Calculated properties

PBEsol run on L12 AuAg3 [Pm-3m] finished: density of states within about 0.2 eV of the Fermi energy = 0.261 states/eV per atom, VRH shear modulus G = 35.77 GPa, VRH Young's modulus = 98.48 GPa, second-order elastic constant C11 = 159.2 GPa, second-order elastic constant C12 = 119.8 GPa, second-order elastic constant C44 = 53.25 GPa